| Compound | System | Theory | Remark | Molecular adsorption energy, E(surface + molecule) − E(surface) − E(molecule) [eV] |
|---|---|---|---|---|
| hydroxylated m-ZrO$_{2}$($\bar{1}$11) with 4.5 × 10¹⁴ bridging OH/cm² | bis(ethylcyclopentadienyl)ruthenium adsorbed on a full inhibitor layer of (dimethylamino)trimethylsilane (bound by SiMe3(NMe2) + H* → SiC3H9* + C2H7N; 3.0 per nm²), 1.33 nm² cell | r²SCAN+rVV10 | not checked against measurements | -0.59 |
| bare (0001) face of ruthenium | tetrakis(dimethylamido)titanium adsorbed on a full inhibitor layer of (dimethylamino)trimethylsilane (bound by SiMe3(NMe2) → SiC5H14N* + ½ H2; 1.9 per nm²), 1.57 nm² cell | optB88-vdW//r²SCAN+rVV10 | not checked against measurements | -0.84 |
| bare (110) face of tungsten | tetraisopropoxohafnium adsorbed on a full inhibitor layer of aniline (bound by aniline → C6H6N* + ½ H2; 2.0 per nm²), 1.48 nm² cell | optB88-vdW//r²SCAN+rVV10 | not checked against measurements | -2.02 |
| clean (100) surface of TiN | CF3C2H4SH adsorbed, 1.16 nm² cell | optB88-vdW//r²SCAN+rVV10 | not checked against measurements | -0.97 |
| a-SiO$_{2}$ in the dried state (surface concentration of free OH: 1.4/nm²) with Si sites that are strained and exposed | MoCl5 adsorbed, 1.45 nm² cell | HSE06-D3(BJ)//r²SCAN+rVV10 | not checked against measurements; one patch of a glass that a learned potential made; the slab has a lower form | -1.08 |
| amorphous Al$_{2}$O$_{3}$ with 7.2×10¹⁴ OH/cm² | trimethylaluminium adsorbed on a full inhibitor layer of aniline (bound by aniline + OH* → C6H6N* + H2O; 4.5 per nm²), less one molecule per cell,, 1.11 nm² cell | ωB97M-V//r²SCAN+rVV10 | not checked against measurements; one patch of a glass that a learned potential made; the slab has a lower form | -1.10 |
| amorphous TiO$_{2}$ with 4.1×10¹⁴ OH/cm² | tricarbonyl(trimethylenemethane)ruthenium adsorbed on a full inhibitor layer of butylphosphonic acid (bound by BuPO3H2 + OH* → PC4H10O3* + H2O; 3.4 per nm²), less one molecule per cell,, 1.46 nm² cell | optB88-vdW//r²SCAN+rVV10 | not checked against measurements; a better pose may have been missed; one patch of a glass that a learned potential made; the reference layer relaxed to a lower form | -0.70 |
| amorphous Si$_{3}$N$_{4}$ surface with 4.3 NH$_{2}$ nm⁻² and 4.3 NH nm⁻² | HfCl4 adsorbed on a full inhibitor layer of acetylacetone (enol) (bound by Hacac + NH2* → C5H7O2* + NH3; 3.4 per nm²), 1.16 nm² cell | ωB97M-V//r²SCAN+rVV10 | not checked against measurements; one patch of a glass that a learned potential made; the slab has a lower form | -1.43 |